Simulation summary

According to r²SCAN, Zn2Ir4ReLi (space group P-6m2) has a cell volume per atom of 13.9 Å³/atom.